{"compound": "ordered Sn0.875Si0.125", "space_group": "R3m, rhombohedral", "method": "LDA", "E_form [eV per atom]": 0.06}
{"compound": "ordered Hf2Ge0.5Si0.5", "space_group": "I422, tetragonal", "method": "HSE", "remark": "doubtful: it includes the strain energy of another functional's geometry", "E_form [eV per atom]": -0.77}